First-principles data

1. TiIrAl3 in Pm-3m: r²SCAN largest on-site spin moment (sphere-integrated) 1.11 Bohr magnetons